{"compound": "TiCuInAl", "space_group": "P4mm", "method": "PET-OMat-S (machine-learned potential)", "bulk elastic modulus [GPa]": 101}
{"compound": "Ag2CuSn", "space_group": "Pmm2", "system": "+1% biaxial strain in the (001) plane", "method": "GGA-PBE", "calculated band-gap energy [eV]": 0.0}
{"compound": "ordered ZrS1.5Te0.5", "space_group": "P3m1", "method": "rev-vdW-DF2", "mean atomic volume [Å^3/atom]": 24}
{"compound": "Ta2Nb5VN8", "space_group": "P3m1", "system": "at 6 GPa", "method": "r²SCAN", "D(E) averaged from about 0.4 eV below to about 0.4 eV above E_F [states/eV per atom]": 0.335}
{"compound": "HfGeTi2O8", "space_group": "P422", "system": "under 20 GPa pressure", "method": "PET-OMat-S (machine-learned potential)", "mean atomic volume [Å^3/atom]": 9}
{"compound": "Cr3Ge", "space_group": "Pm-3m", "method": "WC", "calculated band-gap energy [eV]": 0.0, "observed": "Cr3Ge (A15, Pm-3n): band gap = 0 eV (a metal, no gap)"}
{"compound": "Mg3HgF8", "space_group": "C2/m", "method": "GGA-PBEsol", "effective mass of electrons [m0]": 0.65}
{"compound": "Ta2S5", "space_group": "I4/mmm", "method": "rSCAN", "remark": "doubtful: it includes the strain energy of another functional's geometry", "E_f [eV atom⁻¹]": -0.7}